Simulation summary

When Y₃NiAlS₇ (space group P6₃, no. 173) (biaxially strained by +1% in the (0001) plane) is calculated with PET-OMat-S (machine-learned potential), the volume is 20.6 Å³/atom.

We ran r2SCAN on Sn2BiTaO6 (space group Fm-3m) (on the lattice of Pb2BiTaO6) and found that its calculated smallest direct gap is 1.102 eV.